First-principles data

Gd7YO12 [I212121], at 600 K / r²SCAN / cutoff frequency for 50% of the phonon heat transport in 100 nm grains 56 cm-1 / cutoff frequency for 90% of the phonon heat transport in 100 nm grains 121 cm-1